First-principles data

compound, symmetry, theory, volume [Å³ per atom]
orthorhombic LiCu2MgAlTe4, Pnma, r2SCAN meta-GGA, 26